Simulation summary

melt-quenched amorphous InGaZnO4 (quench rate 270 K/ps), O atom (bonded to 2 In, 1 Ga and 1 Zn; 3.88 Å from the defect) at an O vacancy (charge 0; the missing O was bonded to 1 In, 1 Ga and 2 Zn; nearest metals Zn at 1.8 Å, Ga at 1.9 Å, In at 2.0 Å, Zn at 2.5 Å and Zn at 3.7 Å) | LAK on r2SCAN geometries (remark: such values missed their lab check; a learned potential made the glass) | ¹⁷O quadrupole coupling C_Q (eQV_zz/h): 2.33 MHz
clean tungsten (110) surface, reaction AlMe3 → C3H8Al* + H* (by C-H scission; AlMe3 = trimethylaluminium) at a full inhibitor layer of bis(dimethylamino)dimethylsilane (bound by SiMe2(NMe2)2 → SiC4H12N* + C2H6N*; 1.3 per nm²), 1.48 nm² supercell, gas pressure 10 Pa | transition-state theory on rev-vdW-DF2//r2SCAN+rVV10 (remark: not checked against measurements; a higher saddle may lie on the way; assumes that the H is carried off; from a constrained structure, not a true saddle; the top may be a constrained point on the way into the layer; with estimated vibrations) | log10 of the site-normalised net rate (s⁻¹) at 150 °C, parallel reactions not considered: -5.3 | log10 of the site-normalised net rate (s⁻¹) at 250 °C, parallel reactions not considered: -4.7 | log10 of the site-normalised net rate (s⁻¹) at 350 °C, parallel reactions not considered: -4.2
α-Al2O3 (surface orientation (0001), no adsorbates), ordered monolayer of the amine C12H27N (R-NH2 → RNH2*, R = dodecyl), 3.41 molecules/nm², 2 per cell | BEEF-vdW on rev-vdW-DF2 geometries (remark: not checked against measurements) | grafting energy per molecule from the vapour onto the ungrafted surface (favourable when negative): -2.18 eV
baddeleyite-type hafnia, interstitial Ir atom, net spin moment: 0 μB for charge +1, 1 μB for charge 0 | DFT-HSE06 (remark: one charge is never the lowest (negative U); such energies were too low in their lab check) | vertical optical ionization energy, electron to the conduction band, initial charge state 0: 2.70 eV
zinc-blende GaAs (space group F-43m), Cu on Ga's site next to O on As's site, in its lowest form at each charge | DFT-HSE06 | formation energy change ΔE_form of the defect in charge state 0 for a -1.5% hydrostatic change in cell volume: -138 meV | formation energy change ΔE_form of the defect in charge state 0 for a +1.5% hydrostatic change in cell volume: 127 meV | ΔEf at -2% biaxial strain in the (001) plane, lowest-energy defect orientation, q = 0: -314 meV | ΔEf at +2% biaxial strain in the (001) plane, lowest-energy defect orientation, q = 0: 107 meV | strain-induced shift in formation energy for the lowest-energy defect orientation, uniaxial stress along [110], -1% strain, q = 0: -128 meV | strain-induced shift in formation energy for the lowest-energy defect orientation, uniaxial stress along [110], +1% strain, q = 0: 2 meV
a 3-atom Ir cluster on bare wurtzite ZnO(10-10), lowest form found, unreacted with the surface | r2SCAN+rVV10 (remark: this method missed its lab check; a much lower form may have been missed; rests on an intact structure that is metastable against reacting with the surface; the flat form isn't level) | cluster binding energy per atom vs. separated adatoms on the surface (positive = bound): 1.85 eV | ΔE for detaching one adatom to infinite separation on the surface: 2.92 eV | formation energy per metal atom (reference: bulk metal): 2.97 eV | energy released per atom on forming the adsorbed cluster from free gas-phase atoms (positive if exothermic): 4.61 eV
a-In–Ga–Zn–O with cation ratio In:Ga:Zn = 1:3:6, O atom (neighbours Ga at 1.89 Å (which has 5 O), Ga at 1.90 Å (3 O), In at 2.16 Å (6 O), Zn at 2.32 Å (5 O); 3.0 Å from the defect) at an O vacancy holding one H (charge 0; as H on metal; the missing O was bonded to 1 Ga and 2 Zn; nearest metals Ga at 1.7 Å, Zn at 1.8 Å, Zn at 2.2 Å, Zn at 2.6 Å and Ga at 3.2 Å) | HSE06 on r2SCAN geometries (remark: not checked against measurements; a learned potential made the glass; this form is never the stable one in HSE06) | contact hyperfine parameter for O-17: -39.7 MHz | smallest-magnitude principal value of the ¹⁷O hyperfine tensor: -32.7 MHz | intermediate-magnitude principal value of the ¹⁷O hyperfine tensor: -32.9 MHz | largest-magnitude ¹⁷O A-tensor principal component: -53.4 MHz
fluorinated anatase TiO2(101), with 10.3 F per nm², reaction Ti* + 4 F* + CH4(g) → Ti vacancy + TiF3(CH3)(g) + HF(g) at a top Ti atom (originally bonded to 4 O and 2 F), 1.16 nm² cell | HSE06-D3(BJ)//r2SCAN+rVV10 (remark: r2SCAN+rVV10 missed its lab check on which materials etch) | overall reaction energy per atom removed: 5.57 eV
gas-phase dissociative electron attachment e⁻ + SiCl3(Me-amd) → SiCl2(Me-amd)⁻ (rearranged) + Cl, Me-amd: N,N'-dimethylacetamidinato | B2GP-PLYP-D3(BJ)//ωB97X-D3(BJ) (remark: not checked against measurements) | thermochemical onset at 0 K: 2.47 eV
wurtzite Ga0.75Sc0.25N with Al on 33.3% of the cation sites, stress-free, one quasi-random Ga20Al16Sc12N48 cell, uniform polarization reversal through the layered hexagonal structure | DFT (LDA) | ferroelectric polarization Ps along c, half of the total reversal 2P_s: 121.5 μC cm⁻²
orthorhombic germanium monoselenide, Ni substituting for Ge | r2SCAN+rVV10 | nearest-neighbour Ni–Se distance, charge state 0: 2.34 Å | distance of the Ni atom from the lattice site, charge 0: 0.42 Å | nearest-neighbour Ni–Se distance, charge state -1: 2.28 Å | distance of the Ni atom from the lattice site, charge -1: 0.92 Å | nearest-neighbour Ni–Ge distance, charge state -2: 2.22 Å | distance of the Ni atom from the lattice site, charge -2: 2.89 Å
a-SiO2 with an OH site density of 4.1 sites/nm², reaction O-H* + SiH(NMe2)3 → O-SiH(NMe2)2* + HNMe2 (SiH(NMe2)3 = tris(dimethylamino)silane) at a full inhibitor layer of (dimethylamino)trimethylsilane (bound by SiMe3(NMe2) + H* → SiC3H9* + C2H7N; 2.8 per nm²), less one molecule per cell,, 1.45 nm² supercell, gas pressure 10 Pa | transition-state theory on r2SCAN+rVV10 (remark: not checked against measurements; a higher saddle may lie on the way; an unconfirmed saddle; one patch of a glass that a learned potential made; the by-product is still bonded; the slab has a lower form; with estimated vibrations) | log10 of the site-normalised net rate (s⁻¹) at 150 °C, parallel reactions not considered: -6.8 | log10 of the site-normalised net rate (s⁻¹) at 250 °C, parallel reactions not considered: -6.1 | log10 of the site-normalised net rate (s⁻¹) at 350 °C, parallel reactions not considered: -5.6
a shorted capacitor of tetragonal (P4mm) PbTiO3 (001) between SrO-ended SrRuO3(001) electrodes, 17 cation planes thick, ending in TiO2, cubic perovskite SrRuO3 strained to fit the film, abrupt single-domain model | r2SCAN+rVV10 (remark: not checked against measurements; sensitive to spin; carriers spilled into the film in r2SCAN+rVV10, so barriers and fields reflect a pinned band edge, not the interface) | electric field in the film perpendicular to the interfaces (positive in the polarisation direction): -4.6 MV/cm
O vacancy near the amorphous Al2O3/amorphous SiO2 interface, a-SiO2 side, 5.9 Å from interface 1, site with 2 Si nearest neighbors, Fermi level at the valence band maximum of a-Al2O3, O2 molecule reference | HISS (remark: one site in one model; not checked against measurements) | E_form(q = 0): 6.82 eV
P21/c ZrO2 with 6.25% of the cations replaced by Y, charge-balanced by O vacancies at 1.56% site concentration, in-plane lattice fixed to the polar phase's (001) plane at 0% biaxial strain, most stable orientation of this phase, one Zr30Y2O63 special quasirandom structure | DFT-r2SCAN (remark: not checked against measurements) | mean static dielectric constant at fixed strain: 19.7 | ε⊥ at constant strain (long axis ∥ film normal, twofold axis in the film plane): 16.9 | average high-frequency dielectric constant ε∞: 4.78 | smallest principal static relative permittivity, strain-clamped: 16.6 | intermediate principal static dielectric constant at constant strain: 21.0 | highest principal component of the static clamped-strain permittivity: 21.6
reaction Ru(EtCp)2* → Ru(cyclo[C(CHCH3)CHCHCHCH])(EtCp)* + H* on Ru(0001) precovered with 10.1 H per nm², in-plane cell area 1.59 nm² | RPBE//rev-vdW-DF2 (remark: the search may have missed a lower arrangement of the layer; any barrier to entering the layer is left out) | transition-state energy relative to the gas-phase reactant: 1.64 eV